Calculated properties

We ran rev-vdW-DF2 on the band of the O-H stretch of hydrogen-bonded OH bonded to Si (one mode per cell) at the reacting site after the step O-H* + (O)2MoCl3* → (O)3MoCl2* + HCl (earlier: MoCl5 binds at O-H and loses Cl as HCl, then the grafted group loses Cl as HCl to another O-H) on SiO2 (amorphous, surface OH: 4.1 nm⁻²) (supercell cross-section 1.5 nm²) (remark: one small patch, and a learned potential made the glass; the product may have lower forms) and found that its ⟨d⟩ of the stretching bonds is 0.984 Å. When a surface Si atom (bonded to H and 3 N; 0.5 Å above the adsorbate-free surface's top heavy atom) beside reacted SiH4 (split into SiH3 (on N) and H (on Si)) on bare (10-10) β-Si3N4 (surface coverage 0.76 nm⁻²) is calculated with PBEsol ΔSCF on r2SCAN+rVV10 geometries (remark: its lab check passed, but had no case like this; other products may be lower), the Si 2p3/2 binding energy (referenced to the vacuum level of the adsorbate-free surface, calibrated to one measured line) is 107.25 eV and the silicon 2p3/2 core-electron binding energy shift (ΔCEBE) from the same level in the substrate is -0.02 eV. When the conversion of adsorbed CHCHCCHCHCHCC and adsorbed oxygen into adsorbed CHCHCCCHCHCC and adsorbed OH on Rh(100) is calculated with optB88-vdW//rev-vdW-DF2 (remark: not checked against measurements), the energy change of the surface reaction, each species adsorbed on its own is 0.21 eV. When a defect pair of hafnium-site strontium and hafnium-site strontium in o-HfO2 [Pca21] (charge 0, spin 1, about C1 symmetry, nucleus: O with 2 Hf at 2.02 to 2.07 Å, 1 O at 2.23 Å and 1 Sr at 2.57 Å, 3.14 Å from the atom with the most spin) is calculated with DFT-HSE06 (remark: the electron may be partly the host's own), the principal component of A(¹⁷O) with the smallest absolute value is 14.6 MHz, the ¹⁷O HFC principal value Aii (second largest in magnitude) is 15.2 MHz, the ¹⁷O principal hyperfine coupling constant (largest in magnitude) is -107 MHz and the core-polarization contribution to the ¹⁷O isotropic hyperfine coupling constant is 34.9 MHz. We ran rev-vdW-DF2 on Cu(dmap)2 adsorbed on Al/Cu-terminated η2-CuAl(001) (axes b < c < a) (dmap: 1-dimethylamino-2-propoxide) (remark: this method missed its lab check) and found that its E_ads (negative if bound) is -5.00 eV and its formation energy E_f with respect to solid copper and gaseous CH4, H2O, NH3 and H2 is 5.53 eV. When Cd_Si at a 60-degree perfect dislocation in cubic Si [Fd-3m] (Burgers vector 1/2⟨110⟩, line along ⟨110⟩, glide plane (111), core structure: glide set, with a 5/7 ring and its core atoms paired along the line, one defect per 15.4 Å of line) is calculated with DFT-r2SCAN (remark: this method missed its lab check; the clean dislocation would itself be charged), the defect–dislocation binding energy for q = -1, positive for attraction is 1.49 eV. When a near-interface Si-O bond in monoclinic HfO2(001) on a-SiO2 (0.6 Å into the amorphous SiO2 from interface 1, total charge 0, reaction: Si-O + NH3 → Si-NH2 + H-O) is calculated with r2SCAN+rVV10 (remark: one path at one site in one model; the bonds that change differ from those named; not checked against measurements), the energy change from the isolated neutral site and gaseous NH3 to the initial state is -0.46 eV and the ΔEFS vs. neutral site + NH3(g) is -0.13 eV. We ran RPBE//rev-vdW-DF2 on the overall reaction Ti(C6H6)2 (g) + 18H2 (g) → Ti (s) + 12CH4 (g) (remark: this method missed its lab check, putting depositions too far uphill) and found that its reaction energy (electronic) is -14.44 eV, its thermodynamic driving force as ΔG of reaction at 200 °C, each gas at 1 bar is -8.42 eV, its thermodynamic driving force as ΔG of reaction at 300 °C, each gas at 1 bar is -7.75 eV and its thermodynamic driving force as ΔG of reaction at 400 °C, each gas at 1 bar is -7.01 eV. We ran r2SCAN ΔSCF on r2SCAN+rVV10 geometries on a surface As atom (bonded to 2 Ga and In, and to Si of the adsorbate; 0.5 Å below the adsorbate-free surface's top heavy atom) beside reacted SiCl4 (split into Cl3Si (on As) and Cl (on Ga)) on bare (110) face of In0.5Ga0.5As (surface coverage 0.69 nm⁻²) (remark: its lab check passed, but had no case like this; the alloy is an ordered stand-in; its calibration, in a metal, may not carry over; other products may be lower) and found that its As 3d5/2 binding energy (referenced to the vacuum level of the adsorbate-free surface, calibrated to one measured line) is 46.12 eV. When an O atom (bonded to 2 In and 1 Ga; to 3 In without the defect; 3.83 Å from the defect) at interstitial H (charge +1; as a hydroxyl; nearest metals Ga at 2.6 Å, In at 2.6 Å, In at 2.8 Å, In at 3.0 Å and In at 3.3 Å) in amorphous In-Ga-Zn oxide (In:Ga:Zn = 4:1:1) is calculated with HSE06 on r2SCAN geometries (remark: such values missed their lab check; a learned potential made the glass; the structure isn't a minimum in HSE06; includes a lasting rearrangement of the glass), the C_Q (e²qQ/h) of ¹⁷O is 4.95 MHz. When an O atom (in C11H10Co2O5; bonded to C; one of 5 alike) of the adsorbed product of the step CCTBA → CO* + C11H10Co2O5* (CCTBA dissociates at its Co-C bond) on clean α-Al2O3(0001) surface (surface coverage 0.73 nm⁻²) is calculated with PBEsol ΔSCF on r2SCAN+rVV10 geometries (remark: not checked against measurements; the product may have lower forms; less sure, as electrons probably drifted into a level that the hole pulls down), the core-level O 1s binding-energy shift (relative to O bonded to C in gaseous CCTBA) is -1.22 eV. We ran ωB97M-V/SMD//B3LYP-D4 with 12 explicit outer waters plus a DLPNO-CCSD(T) correction found without them on [Rh(H2O)6]³⁺(aq) + SO4²⁻(aq) ⇌ [Rh(SO4)(H2O)5]⁺(aq) + H2O (ligand, in any protonation state: sulfate) (remark: the same calculation in ωB97M-V/SMD missed its lab check; the method's mean absolute error on like measurements is 2.3 log units) and found that its log10 of the association constant at 25 °C is 9.9. We ran DFT-HSE06 on C on Si's site with added H near the interface of pseudomorphic Si0.75Ge0.25 on Si(001) (3.4 Å from interface 1 on the Si0.75Ge0.25 side) (remark: one site in one model; this method missed its lab check) and found that its Fermi level position above the Si0.75Ge0.25 VBM where the stable charge state changes between 0 and -1 is 0.78 eV. We ran r2SCAN+rVV10//rev-vdW-DF2 on the elementary step *CH3NH → *CH2NH + *H on tetragonal-phase MoSi2(110) with mixed Mo/Si termination (remark: the same calculation in rev-vdW-DF2 missed its lab check) and found that its ETS − EIS, with the adsorbed reactant as initial state is 0.97 eV. When a vacant Ge site near the interface between a SiO2 layer and the underlying Si0.5Ge0.5(001) held at the in-plane lattice constant of Si (2.0 Å from interface 2 on the Si0.5Ge0.5 side, at a site with 1 Ge and 3 Si nearest neighbours) is calculated with DFT-HSE06 (remark: one site in one model; a nearby site is lower; a lower state of another sort isn't counted; the defect moves or rebonds away from this site; includes a wider rearrangement of the stack; not converged with the cell's size; this method missed its lab check), the effective correlation energy U (negative for negative-U behavior), charge state -1 is -0.23 eV. We ran DFT-r2SCAN on an O atom (bonded to 1 In and 2 Ga; 3.19 Å from the defect) at an O vacancy (charge 0; the missing O was bonded to 2 Ga; nearest metals Ga at 1.6 Å, Ga at 1.7 Å, Ga at 2.6 Å, In at 3.3 Å and In at 3.5 Å) in a-InGaO (In:Ga = 1:2) (remark: not checked against measurements; a learned potential made the glass; with the core hole its sign may differ) and found that its initial-state ΔBE(O 1s) vs. the O mean in the defect-free film is 0.52 eV and its initial-state ΔBE(O 1s) vs. the same atom without the defect is 0.05 eV. When a near-interface V_Ga at HfO2/GaAs(110) (5.0 Å into the GaAs from interface 2, the lower (110) face of GaAs against HfO2, at a site bonded to 4 As, Fermi level at the VBM of GaAs, against α-Ga) is calculated with DFT-HSE06 (remark: one site in one model; the defect moves or rebonds away from this site; a hybrid's energy for a metal is a doubtful reference; not checked against measurements), the formation energy, charge state +3 is 3.31 eV, the formation energy, charge state +2 is 3.52 eV, the formation energy, charge state +1 is 3.11 eV and the formation energy, charge state 0 is 3.93 eV. When an O atom (neighbours Ga at 1.91 Å (which has 3 O), In at 2.09 Å (6 O), In at 2.10 Å (6 O); 3.18 Å from the defect) at an O vacancy (charge 0; the missing O was bonded to 1 In and 2 Ga; nearest metals Ga at 1.5 Å, Ga at 1.8 Å, In at 2.9 Å, In at 2.9 Å and Zn at 3.2 Å) in a-InGaZnO (In:Ga:Zn = 1:2:1) is calculated with r2SCAN with a full core hole (remark: such values missed their lab check; a learned potential made the glass), the ΔE_onset (O K-edge XAS, relative to the same atom without the defect) is -0.45 eV and the O K-edge XAS centroid shift vs. the same atom in the defect-free structure is 0.08 eV. When hexagonal TiSi2 [P6222] (C40 phase, pure shear stress on the (0001) plane in the [01-10] direction) is calculated with DFT-r2SCAN, the frequency of the softest zone-centre optical mode under 23.5% shear strain (negative values denote imaginary modes) is 1.25 THz. We ran r2SCAN on HSE06 geometries on La on Zr's site next to a vacancy of O in ZrSiO4 [I41/amd] (charge 0, spin 1/2, about Cs symmetry, nucleus: O with 1 Si at 1.63 Å and 2 Zr at 2.13 to 2.34 Å, 3.3 Å from the atom with the most spin, mean of 2 alike) (remark: this charge is never the stable one) and found that its ∫(ρ↑ − ρ↓) dV over the atom's Voronoi cell is 0.021 electrons. We ran r2SCAN+rVV10 on the reaction GeCl2(g) + Cl* → GeCl3* (insertion in a surface bond) at a surface Ge atom on Cl-covered Ge(111) (1.25 nm² cell) and found that its r(Ge-Ge), bond formed, in the product geometry is 2.53 Å and its bond distance of the new Ge-Cl bond in the product state is 2.13 Å. We ran DFT-HSE06 on Au on Ge's site in rutile GeO2 [P42/mnm] (charge 0, spin 1/2, about C2h symmetry, nucleus: O with 3 Ge at 1.88 to 1.90 Å, 4.34 Å from the atom with the most spin, mean of 2 alike) and found that its ¹⁷O hyperfine coupling (Axx + Ayy + Azz)/3 is -5.49 MHz, its anisotropic part b of the ¹⁷O hyperfine interaction (A∥ = a_iso + 2b) is -0.91 MHz, its eQV_zz/h at the ¹⁷O nucleus is 8.09 MHz, its asymmetry parameter η is 0.08, its ∫(ρ↑ − ρ↓) dV over the atom's Voronoi cell is 0.005 electrons and its atomic s spin population ρs (PAW sphere) is 0.001 electrons. We ran DFT-r2SCAN on a Ga atom (bonded to 5 O; 3.87 Å from the defect) at interstitial H (charge -1; as H on metal; nearest metals Ga at 1.6 Å, In at 2.1 Å, Ga at 3.0 Å, Ga at 3.0 Å and Ga at 3.3 Å) in a-InGaO (In:Ga = 1:5) (remark: not checked against measurements; a learned potential made the glass; usually not the lowest form at this charge; without the cell's charged background, about 0.2 eV higher per unit of positive charge; with the core hole its sign may differ) and found that its initial-state ΔBE(Ga 1s) vs. the Ga mean in the defect-free film is -0.58 eV and its initial-state ΔBE(Ga 1s) vs. the same atom without the defect is -0.44 eV. We ran DD-RSH-CAM on yttrium-site chromium in YAG (Y3Al5O12) and found that its Cr–O nearest-neighbour bond length for charge -1 is 2.20 Å, its chromium displacement from the lattice site in the -1 charge state is 0.01 Å, its Cr–O nearest-neighbour bond length for charge -2 is 2.40 Å, its chromium displacement from the lattice site in the -2 charge state is 0.02 Å, its Cr–O nearest-neighbour bond length for charge -3 is 2.35 Å and its chromium displacement from the lattice site in the -3 charge state is 0.11 Å. We ran transition-state theory on r2SCAN+rVV10 on the reaction B-N + H2S → B-SH + H-N of one molecule with one B-N bond in sp²-bonded a-BN (at one 1.48 Å bond selected for low transition-state and product energies, attacked B coordinated by 3 N, leaving N by 3 B, B–N–B angles of 102° and 143° to the breaking bond) (remark: not checked against measurements; the glass is a bond-switching model; the highest of 2 saddles; no tunnelling or back reaction) and found that its common logarithm of the preexponential factor A in s⁻¹ (T = 900 °C, zero-point contribution included) is 11.5. We ran DFT-HSE06 on a defect pair of silicon-site magnesium and silicon-site scandium in 4H-SiC (4H polytype, charge 0, spin 3/2, on the hexagonal site of Si and the quasi-cubic site of Si, about Cs symmetry, nucleus: Si with 4 C at 1.82 to 1.88 Å, 3.95 Å from the atom with the most spin, mean of 2 alike) (remark: the ground state is unsure; the isotropic part lacks core polarization) and found that its ²⁹Si Fermi contact term is 9.12 MHz and its ²⁹Si anisotropic HFCC A_aniso (A∥ = A_iso + 2A_aniso) is -0.56 MHz. We ran r2SCAN+rVV10 on a single Ta adatom at a close-packed step of fcc Co(100) (remark: the adatom is metastable, as it's lower once it enters or rearranges the surface) and found that its step-foot site energy referenced to the terrace is -0.942 eV. When SiH3CH3* → SiH2CH3* + H*, Ni/Si-terminated NiSi(111), 1.9 Me-amd nm⁻² precoverage (1.54 nm² cell, Me-amd: N,N'-dimethylacetamidinate) is calculated with harmonic transition-state theory on optB88-vdW//rev-vdW-DF2 (remark: the same calculation in rev-vdW-DF2 missed its lab check on clean surfaces' barriers; the search may have missed a lower arrangement of the layer), the log10 of the forward rate coefficient in s⁻¹ at 200 °C is 6.7, the log10 of the forward rate coefficient in s⁻¹ at 300 °C is 7.5, the log10 of the forward rate coefficient in s⁻¹ at 400 °C is 8.1 and the base-10 logarithm of the reaction probability per incident gas molecule at 300 °C, if not blocked by the layer is -3.5. We ran HSE06 on r2SCAN geometries on an extra Rh in BPSG doped at 3 B and 2 P per 14 Si (net charge -1, Fermi energy at midgap, cell average over ground-state sites) (remark: not checked against measurements; the glass is a bond-switching model) and found that its insertion energy relative to an isolated Rh atom is -0.26 eV. When the surface reaction BH3_ads → BH2_ads + H_ads on Mo(321) with 3.6 × 10¹⁴ cm⁻² of preadsorbed N(CH3)2 (cell cross-section 1.11 nm^2) is calculated with harmonic transition-state theory on RPBE//rev-vdW-DF2 (remark: the layer rearranges into a higher form than its reference, and a lower one may exist), the 300 °C reverse rate constant per site at unit coverages, log10(k/s⁻¹) is 8.2. We ran RPBE on r2SCAN geometries on Cr on Ti's site in TiSi [Pnma] and found that its μ(Cr) is 1.88 μB. We ran ωB97M-V//r2SCAN+rVV10 on the reaction O-H* + AlCl3 → O-AlCl2* + HCl (first ligand exchange) on hydroxylated β-Ga2O3(010), with 5.8 terminal OH and 5.8 bridging OH per nm² (1.37 nm² cell) (remark: r2SCAN+rVV10 missed its lab check on barriers; a lower path may exist; the saddle may be that of another motion) and found that its ΔE‡ (from an intermediate) is 1.13 eV, its ETS − E(separated reactants) is -2.10 eV and its Ea,rev (from an intermediate) is 1.09 eV.